According to r²SCAN+D3(BJ), titanium orthosilicate in P2, no. 3 (-1.5% [001] uniaxial strain) has a V/N of 15 Å³ per atom.

At the SevenNet-l3i5 (machine-learned potential) level, ZnTiCS in R3m shows a ΔEf of -0.1 eV/atom.

At the DFT-PBE level, TiGeO4 in Pnc2, no. 30 shows a ΔEf of -2.3 eV/atom.

At the CHGNet 0.3.0 (machine-learned potential) level, NiCoCaP2 in I-4m2, no. 119 (+3.6% [001] uniaxial strain, lateral dimensions fixed) shows a total energy per atom referenced to zero strain of 5.298 meV atom⁻¹ and a uniaxial stress (+ tensile, − compressive) of 2.635 GPa.

According to DFT-PBE, Pb2HfTiO6 in P4mm has a bulk modulus B of 91 GPa.

At the GW (G₀W₀@PBE) level, Li6O2ClBr in P4/mmm, no. 123 shows a calculated minimum direct band gap of 6.683 eV.

At the MS2 level, Li2TaSbO6 in P4/m shows a calculated band gap of 2.3 eV.

At the WC level, Cu2NiCo in Imm2, no. 44 (+3% [001] uniaxial strain) shows a DOS within ~0.2 eV of EF of 1.109 states/eV per atom, an average Fermi velocity of 2.425 10⁵ m/s, a degree of spin polarisation around EF of -66.16 % and a max. atomic spin moment ms of 1.568 μ_B.

According to rev-vdW-DF2, WSn4S2Se8 in P3m1, no. 156 has a ΔEf of -0.3 eV/atom.

According to DFT-PBEsol, In2AlSb2As in P3m1 (+1.2% biaxial strain in the (0001) plane) has a softest optical mode frequency at q = 0 (negative if unstable) of 32.24 cm-1.

According to DFT-PBE, a sheet of In2SSeTe has a nearest-neighbor distance averaged over all atoms of 2.740 angstrom, a thickness excluding van der Waals radii of 6.730 angstrom, a unit-cell parameter a of 4.027 angstrom and a ⟨dNN⟩ (In site, 3-fold coordination) of 2.641 angstrom.

At the PBE+D3+SOC level, silver(I) oxide in P-3m1, no. 164 (using the Ag2F cell parameters) shows a total DOS at the Fermi energy of 1.075 states/eV per atom and an average Fermi velocity of 1.992 10⁵ m/s.